TaCuRb2Te2Se2 (space group C2/c)
functional: r²SCAN+rVV10
shear modulus: 7 GPa
Young's modulus: 18 GPa